Calculated properties

compound, symmetry, case, functional, remark, result
(010) orthorhombic WP2 surface, -, thickness t = 5.6 Å, PET-MAD-S 1.6 (machine-learned potential), -, surface energy per unit area 1.2 J m⁻²
(100) tetragonal SnSi2Ge3 surface, I-4m2, "4.0 Å slab, dangling bonds saturated with H", HSE06@PBE, -, theoretical lowest direct bandgap 2.143 eV
tetragonal MgPb3O4, I4mm, -, rev-vdW-DF2, -, unit cell dimension a 5.693 Å; c-axis length 9.617 Å; ρ 7.565 g cm⁻³; mean distance to the closest neighbouring atom 2.135 Å; mean interlayer d-spacing 4.808 Å
ordered Mg0.25Cd0.75, -, "(0001) surface slab, ~10 Å thick, outermost Mg replaced by Sc", PBEsol, doubtful, work function 4.0 eV